First-principles data

WNiB2 [P21/m]; r2SCAN; ρ: 11.61 g/cm3; formation energy ΔE_cp relative to the most competing phases: 111 meV per atom; D(E_F): 0.28 per eV per atom
BaAu2Si2 [I4/mmm]; r2SCAN; ρ: 8.82 g/cm3; formation energy ΔE_cp relative to the most competing phases: 97 meV per atom; atomization energy per atom: 4.06 eV/atom; D(E_F): 0.49 per eV per atom
HfTiH3 [R3m]; PBEsol; ρ: 8.27 g/cm3; D(E_F): 0.38 per eV per atom
KBa4Zn2Al3Bi [P-6m2]; r2SCAN; ρ: 4.76 g/cm3; formation energy ΔE_cp relative to the most competing phases: 39 meV per atom; atomization energy per atom: 2.71 eV/atom; D(E_F): 0.14 per eV per atom
KYSe2 [R-3m]; r2SCAN+rVV10; ρ: 4.16 g/cm3; formation energy ΔE_cp relative to the most competing phases: -205 meV per atom; atomization energy per atom: 4.73 eV/atom
NaW3O9 [Cmmm]; r2SCAN+rVV10; ρ: 7.16 g/cm3; formation energy ΔE_cp relative to the most competing phases: 4 meV per atom; atomization energy per atom: 6.35 eV/atom; D(E_F): 0.13 per eV per atom
FeOCl-type zirconium nitride iodide; r2SCAN+rVV10; ρ: 5.30 g/cm3; formation energy ΔE_cp relative to the most competing phases: -130 meV per atom; atomization energy per atom: 5.74 eV/atom; vs experiment: density = 5.31 g/cm³ (FeOCl type, X-ray density, X-ray powder diffraction)
SrGaAl [P63/mmc]; r2SCAN; ρ: 3.82 g/cm3; formation energy ΔE_cp relative to the most competing phases: -6 meV per atom; atomization energy per atom: 3.20 eV/atom; D(E_F): 0.43 per eV per atom
LuSeCl [Pmmn]; r2SCAN+rVV10; ρ: 5.94 g/cm3; formation energy ΔE_cp relative to the most competing phases: 7 meV per atom; atomization energy per atom: 5.19 eV/atom
AgFeSe2 [P-4m2]; r2SCAN+rVV10; ρ: 5.65 g/cm3; atomization energy per atom: 3.63 eV/atom
CsAuO [I4/mmm]; r2SCAN+rVV10; ρ: 7.35 g/cm3; formation energy ΔE_cp relative to the most competing phases: -48 meV per atom; atomization energy per atom: 3.43 eV/atom; vs experiment: CsAuO (tetragonal, KAgO type, I-4): density = 7.21 g/cm³ (X-ray)
Cs2CrCl6 [I4/mmm]; r2SCAN; ρ: 3.24 g/cm3; formation energy ΔE_cp relative to the most competing phases: 34 meV per atom; atomization energy per atom: 3.15 eV/atom
Hf2NbIn [P4/mmm]; r2SCAN+rVV10; ρ: 11.36 g/cm3; atomization energy per atom: 5.89 eV/atom; D(E_F): 0.825 per eV per atom
Li2CN2 [R-3m]; r2SCAN; ρ: 1.70 g/cm3; formation energy ΔE_cp relative to the most competing phases: 8 meV per atom; atomization energy per atom: 4.83 eV/atom; vs experiment: Li2CN2 (tetragonal, I4/mmm): density = 1.51 g/cm³
Rb2SiO3 [Cmcm]; r2SCAN+rVV10; ρ: 3.80 g/cm3; formation energy ΔE_cp relative to the most competing phases: 26 meV per atom; atomization energy per atom: 5.02 eV/atom
B1 calcium monotelluride; r2SCAN; ρ: 4.28 g/cm3; atomization energy per atom: 4.10 eV/atom; vs experiment: density = 4.33 g/cm³ (B1), cohesive energy = 662 kJ/mol (heats of formation)